Ni2 Pd1 Si4 Zr1 in Pm, +4.5% biaxial strain in the (001) plane by LDA -> density of states N(E) averaged over approximately E<sub>F</sub> ± 0.4 eV 0.439 states/eV per atom
Al1 Ga5 N6 in P3m1, +1.6% biaxial strain in the (0001) plane by r2SCAN -> calculated minimum direct energy gap 2.476 eV
Ge1 Sn1 in P6<sub>3</sub>mc, at 1 GPa by r2SCAN -> volume 28 Å3/atom
gamma-bismuth stannate, +4.5% biaxial strain in the (001) plane, other dimensions held by PBEsol -> mean in-plane stress (negative in compression) 14.07 GPa
cubic cesium hexafluoroaluminate in Fm-3m, -1% uniaxial strain along [111] by r2SCAN -> calculated minimum direct energy gap 7.404 eV
Nb2 Pd1 Si4 Ti1 in Pm by PET-OMat-S (machine-learned potential) -> heat of formation -0.5 eV per atom
K1 La1 Mn2 O6 in P4/mmm, no spin by PBEsol -> a 3.779 angstrom, unit-cell parameter c 7.396 angstrom, crystal density 6.035 g/cm³, average nearest-neighbor distance 2.001 angstrom
C5 Ta3 Ti1 W1 in Imm2 by PBEsol -> crystal density 13.05 g/cm³, average nearest-neighbor distance 2.190 angstrom, a 3.103 angstrom, unit cell dimension b 4.397 angstrom, unit-cell parameter c 15.57 angstrom, average nearest-neighbor distance at the 6-coordinate Ti site 2.188 angstrom
LiFeC2O6 in R32, +0.75% uniaxial strain along [0001] by PET-OMat-S (machine-learned potential) -> volume 10 Å3/atom
Mo1 Si4 Ti1 in Amm2, +1.6% uniaxial strain along [100] by PBE -> volume 14 Å3/atom
Pb2TiSnO6 in P4mm by LDA -> conduction-band effective mass 0.49 m_e
Cu3 Ni3 Sn2 in R3m, at 3 GPa by rVV10 -> density of states N(E) averaged over approximately E<sub>F</sub> ± 0.2 eV 0.444 states/eV per atom
N3 Nb1 Ti2 in Immm by SevenNet-l3i5 (machine-learned potential) -> lowest zone-centre optic mode frequency (negative when imaginary) 115.6 cm-1
O12 V7 Zn1 in P-1 by PBE+U -> heat of formation -2.3 eV per atom
Ba1 O6 Ru2 Sr1 in Amm2, +1.5% biaxial strain in the (100) plane by revPBE -> net magnetization 0.1 Bohr magnetons per atom
BaCaW2O8 in I-4, at 15 GPa by PBE0@PBE -> calculated minimum direct energy gap 6.754 eV
Ba1 Gd1 Si4 in Immm, +2% biaxial strain in the (010) plane, other dimensions held by PBEsol -> average nearest-neighbor distance 2.674 angstrom, shortest Gd–neighbor distance in the first coordination shell 3.160 angstrom, maximum first-shell Gd–neighbour separation r<sub>max</sub> 3.160 angstrom
Cd1 Hg1 S2 in Pmm2 by PBE0@PBE -> calculated bandgap 1.7 eV
Ge1 Mg4 Si1 in P4/mmm, +1.5% uniaxial strain along [100] by PET-MAD-S 1.6+D3(BJ) (machine-learned potential) -> volume 21 Å3/atom
Nb1 O6 Sr2 Ti1 in P4/mmm, +1.6% uniaxial strain along [001] by MACE-MPA-0 (machine-learned potential) -> volume 13 Å3/atom
Ge4SSeTe2 in C2/m by PET-OMAD-S (machine-learned potential) -> heat of formation -0.2 eV per atom
As1 Cu6 S8 Sb1 in Pm, -1.2% biaxial strain in the (100) plane by PBE -> calculated bandgap 0.0 eV
AgCuCr2O4 in C2/m by r2SCAN (remark: doubtful) -> orientationally averaged effective hole mass (harmonic average) 2.798 m_e
Co2OS in P-6m2 by r2SCAN (remark: without LO-TO splitting) -> top zone-centre optical mode 415 cm-1
Al3 As5 Ga2 in R3m by r2SCAN -> volume 23 Å3/atom
SrC2N2Se2 in C2/c, on the lattice of SrC2N2S2 by r2SCAN -> conduction-band effective mass 1.40 m_e
iron in I-43m by PBE (remark: doubtful) -> average nearest-neighbor distance 2.383 angstrom, a 8.870 angstrom, mean first-shell distance at the Fe site 2.626 angstrom
Sc2ZrAs2Se2 in Pmmm, +2% biaxial strain in the (001) plane by LDA -> volume 22 Å3/atom
Ag5 In3 Sb4 in Pmm2, +0.8% biaxial strain in the (001) plane by MACE-MPA-0 (machine-learned potential) -> energy difference ΔE with respect to the unstrained lattice 0.398 meV atom⁻¹, mean in-plane stress (negative in compression) 0.311 GPa
Cu1 I2 P2 Ru2 in F-43m, +0.5% uniaxial strain along [111] by PBEsol -> calculated bandgap 0.0 eV
CuPt-ordered Ga<sub>2</sub>PAs, +0.5% uniaxial strain along [11-20] by MACE-MPA-0+D3(BJ) (machine-learned potential) -> lowest zone-centre optic mode frequency (negative when imaginary) 72.11 cm-1
Co7 Fe8 Ni1 in P4/mmm by r2SCAN -> net magnetization 2.3 Bohr magnetons per atom